DFT results

According to HSE12, Ca₂NiPdZn (Imm2) (under 10 GPa pressure) has a mean density of states in a window of roughly ±0.2 eV centred on E_F of 0.311 states/eV per atom.
At the HSE level, AgCuLi (Imm2) (at the lattice parameters of AuAgCu) shows a mean density of states in a window of roughly ±0.2 eV centred on E_F of 0.243 states/eV per atom.
At the GAM level, Ag₃Sc₂ (I4/mmm) shows a mean density of states in a window of roughly ±0.2 eV centred on E_F of 0.891 states/eV per atom.
At the HSE level, CaCuSi₃ (I4mm) shows a mean density of states in a window of roughly ±0.2 eV centred on E_F of 0.179 states/eV per atom.